Calculated properties

| crystal | space group | system | theory | remark | result |
|---|---|---|---|---|---|
| RbNaMgCdBi2 | Pmm2 | - | DFT-HSE06 | - | calculated band gap 0.17 eV |
| ZnCoTe2 | P-4m2 | - | DFT (LDA) | doubtful: it relaxed to a cell whose proportions differ from the given one's by over 8% | volume 21.0 Å³ per atom |
| Ca2Co2N3 | C2/m | at 20 GPa | DFT-HSE06 | doubtful: a missing or small moment may come from starting with too little spin, or none | largest spin moment on one atom 0.000 μB |
| SrMgS2O8 | R-3 | - | WC | doubtful: it includes the strain energy of another functional's geometry | formation energy -2.13 eV per atom |
| LaAgS | P4/nmm | - | DFT-r2SCAN | - | density of states within about 0.2 eV of the Fermi level 0.153 states/eV per atom |
| NbAl2 | P6422 | on the lattice of WAl2 | DFT-HSE06 | - | density of states within about 0.2 eV of the Fermi level 0.494 states/eV per atom |
| rock-salt SrO | Fm-3m | +2% biaxial strain in the (110) plane | DFT-PBEsol | - | hole mass (harmonic mean over directions) 0.896 m_e; energy relative to the unstrained cell 7.751 meV/atom; mean in-plane stress, positive in tension 3.618 GPa |
| MgTiCdGa | Pmmm | -1.5% biaxial strain in the (010) plane, other dimensions held | DFT-r2SCAN | - | density of states within about 0.2 eV of the Fermi level 0.443 states/eV per atom; mean Fermi velocity 4.541 10⁵ m/s; energy relative to the unstrained cell 6.064 meV/atom; mean in-plane stress, positive in tension -3.406 GPa |